BaSn2Te3 (C2/c), (010) face, film thickness 9.9 Å by r2SCAN meta-GGA => electron affinity 3.27 eV